Simulation summary

## ThPt2B2C [I4/mmm]
r²SCAN results
wavelength (dip in reflectance): 490 nm
reflectance (dip in reflectance): 36 %

## orthorhombic Ca₆Au₅Zn [Immm]
r²SCAN results
wavelength (dip in reflectance): 500 nm
reflectance (dip in reflectance): 33 %

## hexagonal Sr₂PdCuP₂ [P6̄m2]
r²SCAN results
wavelength (dip in reflectance): 720 nm
reflectance (dip in reflectance): 23 %

## hexagonal TaNb₂AlB₈ [P6/mmm]
r²SCAN results
wavelength (dip in reflectance): 460 nm
reflectance (dip in reflectance): 50 %

## hexagonal Zr₄SnC₂P [P6̄m2]
r²SCAN results
wavelength (dip in reflectance): 390 nm
reflectance (dip in reflectance): 40 %

## Sc2TaRu3 [P4/mmm]
r²SCAN results
wavelength (dip in reflectance): 400 nm
reflectance (dip in reflectance): 45 %

## orthorhombic MgAg₂Zn₆ [Immm]
r²SCAN results
wavelength (dip in reflectance): 610 nm
reflectance (dip in reflectance): 68 %

## CaMg2Pd4Sn [R-3m]
r²SCAN results
wavelength (dip in reflectance): 450 nm
reflectance (dip in reflectance): 42 %

## tetragonal ScCu₂Sn₂ [I4/mmm]
r²SCAN results
wavelength (dip in reflectance): 440 nm
reflectance (dip in reflectance): 48 %

## monoclinic Y₄AsTe₂Se [P2/m]
r²SCAN+rVV10 results
wavelength (dip in reflectance): 470 nm
reflectance (dip in reflectance): 21 %

## cubic TiV₂Al [F4̄3m]
r²SCAN results
wavelength (dip in reflectance): 520 nm
reflectance (dip in reflectance): 48 %

## LaZnAl2 [Pnma]
r²SCAN results
wavelength (dip in reflectance): 660 nm
reflectance (dip in reflectance): 51 %

## tetragonal ZrCo₂Pt [P4/mmm]
r²SCAN results
wavelength (dip in reflectance): 420 nm
reflectance (dip in reflectance): 56 %

## cubic PtAg₃ [Pm3̄m]
r²SCAN results
wavelength (dip in reflectance): 450 nm
reflectance (dip in reflectance): 45 %

## tetragonal Sr₂Ga₃Al₄Ge [P4̄m2]
r²SCAN results
wavelength (dip in reflectance): 740 nm
reflectance (dip in reflectance): 53 %

## monoclinic Ti₄AsTe₅ [C2/m]
r²SCAN results
wavelength (dip in reflectance): 560 nm
reflectance (dip in reflectance): 34 %

## hexagonal TiRhSi [P6̄2m]
r²SCAN results
wavelength (dip in reflectance): 520 nm
reflectance (dip in reflectance): 48 %

## tetragonal Hf₂Ni₂Cu₂InAl [P4̄m2]
r²SCAN results
wavelength (dip in reflectance): 470 nm
reflectance (dip in reflectance): 37 %

## orthorhombic MgCu₆In [Amm2]
r²SCAN results
wavelength (dip in reflectance): 460 nm
reflectance (dip in reflectance): 49 %

## orthorhombic YGaAl₄ [Immm]
r²SCAN results
wavelength (dip in reflectance): 570 nm
reflectance (dip in reflectance): 69 %

## orthorhombic Y₂Zn₂Sn [Cmmm]
r²SCAN results
wavelength (dip in reflectance): 460 nm
reflectance (dip in reflectance): 47 %

## Hf2MoB2 [P4/mbm]
r²SCAN results
wavelength (dip in reflectance): 530 nm
reflectance (dip in reflectance): 39 %

## tetragonal ZrTi₄Fe₅ [P4/mmm]
r²SCAN results
wavelength (dip in reflectance): 510 nm
reflectance (dip in reflectance): 47 %

## YZr2P3 [Immm]
r²SCAN results
wavelength (dip in reflectance): 620 nm
reflectance (dip in reflectance): 30 %